ZnSnO3 [R3m], 2D slab, 2-layer | r²SCAN+D3(BJ) | average nearest-neighbour interatomic distance: 2.017 Å | thickness between the outermost atoms: 11.13 Å | mean interlayer spacing ⟨d⟩: 6.813 Å
SrCuCo2F8 [Cmmm], (100) surface, 10.2 Å film | r2SCAN | average nearest-neighbour interatomic distance: 2.013 Å | film thickness measured between the outermost atomic centers: 9.395 Å | shortest interatomic distance: 1.866 Å
Hf3Co2Au3 [P-62m], (10-10) face, 6.0 Å thick film | r2SCAN | average nearest-neighbour interatomic distance: 2.576 Å | film thickness measured between the outermost atomic centers: 4.566 Å | shortest interatomic distance: 2.497 Å
TaW [Fd-3m], (311) face, 5.8 Å thick film | r2SCAN | average nearest-neighbour interatomic distance: 2.634 Å | film thickness measured between the outermost atomic centers: 5.053 Å | shortest interatomic distance: 2.499 Å